Within r2SCAN+rVV10, the band of the O-H stretch of weakly hydrogen-bonded OH bonded to Si (the 3rd highest in wavenumber of 3 such; one mode per cell) at the reacting site after the step O-H* + HfCp2Cl2 → O-Hf(C5H5)2Cl* + HCl on α-cristobalite SiO2(101) with 4.9 single silanols per nm² (1.6 nm² cell) (remark: such values missed their lab check in r2SCAN+rVV10; the product may have lower forms) is found to have a harmonic wavenumber of 3674 cm-1 and a harmonic wavenumber with D in place of H of 2677 cm-1.
The band of the O-H stretch of OH bonded to Hf (one mode per cell) at the reacting site before the step O-H* + O-Hf(OH)3* → (O)2Hf(OH)2* + H2O (earlier: HfCl4 binds at O-H and loses Cl as HCl, then H2O replaces the grafted group's Cl with OH, releasing HCl (three times)) on hydroxylated monoclinic HfO2(-111), with 2.3 terminal OH and 2.3 bridging OH per nm² (1.3 nm² cell) was studied in r2SCAN+rVV10 (remark: such values missed their lab check in r2SCAN+rVV10), where its harmonic wavenumber equals 3948 cm-1, its anharmonic wavenumber (Morse estimate) equals 3762 cm-1 and its harmonic wavenumber with D in place of H equals 2880 cm-1.
Within r2SCAN+rVV10, the band of the symmetric Ru-C stretch of CH bonded to two C and Ru (mixed with the skeletal bend at Ru bonded to five C and N; one mode per cell) at the reacting site after the step N-H* + Ru(EtCp)(dmpd) → N-Ru(EtCp)* + Hdmpd (dmpd = 2,4-dimethylpentadienyl) on β-Si3N4(0001) with NH2 and NH coverages of 6.0 and 6.0 nm⁻² (1.5 nm² per periodic cell) (remark: such values missed their lab check in r2SCAN+rVV10; the product may have lower forms; less sure, as it couples to atoms that were held) is found to have a harmonic wavenumber of 417 cm-1 and a harmonic wavenumber with D in place of H of 384 cm-1.
Within DFT (PBEsol), the band of the Si-H stretch of SiH3 bonded to Si (one mode per cell) at the reacting site after the step Si2H6(g) → SiH3* + SiH3* (at two bonded surface atoms (bare Si and bare Ge)) on otherwise hydrogen-terminated Si(110) surface (1.3 nm² per periodic cell) (remark: the product may have lower forms) is found to have a harmonic wavenumber of 2163 cm-1.